Simulation summary

Pt$_{3}$S$_{3}$TeSe$_{2}$ (space group Cm, No. 8), -1.6% biaxial strain in the (001) plane by HSE06 → density of states within about 0.2 eV of the Fermi level 0.103 states/eV per atom
calcium cobalt silver silicide (CaCoAgSi$_{2}$) (space group I-4m2, No. 119), on the lattice of CaCoCuSi2 by WC → density of states within about 0.2 eV of the Fermi level 0.679 states/eV per atom, spin polarisation near the Fermi level -5.85 %, largest spin moment on one atom 0.386 μB
NbCo$_{2}$Ir intermetallic (space group Fm-3m, No. 225) by TM → density of states within about 0.2 eV of the Fermi level 1.558 states/eV per atom, mean Fermi velocity 2.470 10⁵ m/s, spin polarisation near the Fermi level -24.80 %, largest spin moment on one atom 1.559 μB
SrAu2Al2 (space group P4/nmm) by WC → density of states within about 0.2 eV of the Fermi level 0.439 states/eV per atom
molybdenum sulfide (MoS$_{2}$) (space group R-3m, No. 166) by r²SCAN+D3(BJ) → density of states within about 0.2 eV of the Fermi level 0.410 states/eV per atom, mean Fermi velocity 3.953 10⁵ m/s, shear modulus (Hill average) 40.62 GPa, Young's modulus (Hill average) 95.47 GPa, elastic constant C11 174.4 GPa, elastic constant C12 -2.13 GPa; vs experiment: MoS2 (phase not stated): Young's modulus = 270 GPa (2D material)
Ta$_{8}$W intermetallic (space group I4/mmm, No. 139) by PBEsol → density of states within about 0.2 eV of the Fermi level 1.182 states/eV per atom
Ca$_{2}$MgNi$_{4}$Al$_{3}$ intermetallic (space group P-4m2, No. 115) by PBEsol → density of states within about 0.2 eV of the Fermi level 0.581 states/eV per atom
CoNi$_{3}$Al$_{4}$ intermetallic (space group P4/mmm, No. 123) by rVV10 → density of states within about 0.2 eV of the Fermi level 0.465 states/eV per atom, spin polarisation near the Fermi level -7.34 %, largest spin moment on one atom 0.651 μB
WTiPt$_{2}$ intermetallic (space group Cmmm, No. 65) by PBEsol → density of states within about 0.2 eV of the Fermi level 0.602 states/eV per atom, mean Fermi velocity 4.583 10⁵ m/s, shear modulus (Hill average) 143.7 GPa, Young's modulus (Hill average) 367.4 GPa, Poisson's ratio (Hill average) 0.278, longitudinal speed of sound in a polycrystal 5.201 km/s
Nb3Au (space group Pm-3n) by rSCAN → density of states within about 0.2 eV of the Fermi level 1.436 states/eV per atom
Co2PtGa3 (space group P4/mmm) by PBEsol → density of states within about 0.2 eV of the Fermi level 0.345 states/eV per atom
ScRhGaAl4 (space group P4/mmm) by MS0 → density of states within about 0.2 eV of the Fermi level 0.273 states/eV per atom
Cr2B3 (space group Cmcm), +2.4% shear strain between [100] and [001] by PBEsol → density of states within about 0.2 eV of the Fermi level 0.631 states/eV per atom, energy relative to the unstrained cell 3.293 meV/atom, shear stress 5.756 GPa
tungsten nitride (WN) (space group P6$_{3}$/mmc, No. 194) by LDA → density of states within about 0.2 eV of the Fermi level 0.516 states/eV per atom
magnesium vanadium selenide (MgV$_{2}$Se$_{4}$) (space group C2/m, No. 12) by PBEsol → density of states within about 0.2 eV of the Fermi level 0.502 states/eV per atom
HfZrSi$_{2}$As$_{2}$ (space group P4mm, No. 99) by LDA → density of states within about 0.2 eV of the Fermi level 0.345 states/eV per atom